DFT results

Within DFT (r2SCAN), Cu$_2$HgTiSeTe$_3$ in Cm, no. 8 is found to have a Ti-site bond length averaged over the 4 nearest neighbours of 2.584 Å.
Within DFT (r2SCAN), Cu$_2$HgTiSe$_2$Te$_2$ in C2, no. 5 is found to have a Ti-site bond length averaged over the 4 nearest neighbours of 2.531 Å.